With HSE06, we obtain for a (100) slab of lead selenide (PbSe₂) (I4/mcm) (12.8 Å film) a theoretical smallest direct gap of 1.038 eV. Calculations on the (010) surface of MgCd4Se2Te3 (Cm) (8.9 Å film) with HISS yield a theoretical smallest direct gap of 2.709 eV. With HISS, we obtain for the (001) surface of RuNbO4 (P-421m) (11.5 Å film) (remark: doubtful) a theoretical smallest direct gap of 1.028 eV. Calculations on a (11-20) slab of rubidium scandium telluride (RbScTe₂) (P6₃/mmc) (8.5 Å film) with r2SCAN+D3(BJ) yield a theoretical smallest direct gap of 1.613 eV. Calculations on the (001) surface of SiSn (P4322) (7.4 Å film, hydrogen-capped) with GGA-PBEsol yield a theoretical smallest direct gap of 1.620 eV. Calculations on the (001) surface of Li3Ba2TaN4 (C2/c) (4.8 Å film) with GW (G₀W₀@PBEsol) yield a theoretical smallest direct gap of 2.485 eV. Calculations on a (001) slab of ZrCu₂SSeTe (C2/m) (21.1 Å film) with HSEsol yield a theoretical smallest direct gap of 0.955 eV. With optB88-vdW, we obtain for a slab cut parallel to the (11-20) plane of barium zinc germanide (BaZnGe) (about 9 Å thick, with Sr for the outermost Ba) a theoretical smallest direct gap of 0.154 eV. With HISS, we obtain for lead tin sulfide (Pb₂SnS₃) (Pmmn) a theoretical smallest direct gap of 1.408 eV. With optPBE-vdW, we obtain for the (010) surface of ScBi3S6 (P21/m) (7.7 Å film) a theoretical smallest direct gap of 1.407 eV. Calculations on the (100) surface of AlZrTaO6 (P42nm) (4.7 Å film) with HSE06 yield a theoretical smallest direct gap of 5.420 eV. Calculations on the (010) surface of RaAg2SnS4 (I222) (10.8 Å film) with SCAN+rVV10 yield a theoretical smallest direct gap of 1.623 eV. With r²SCAN, we obtain for Zn3SSeTe (Imm2) a theoretical smallest direct gap of 1.616 eV. With LDA, we obtain for a (010) slab of ordered Mg₀.₅Cd₀.₅Se (Cm) (4.3 Å film) a theoretical smallest direct gap of 2.600 eV. Calculations on the (100) surface of Rb2SiH5F (I4mm) (8.6 Å film) with LDA yield a theoretical smallest direct gap of 2.261 eV. Calculations on the (001) surface of orthorhombic LaYO3 (Pnma) (11.7 Å film) with r2SCAN+D3(BJ)-ATM yield a theoretical smallest direct gap of 3.653 eV.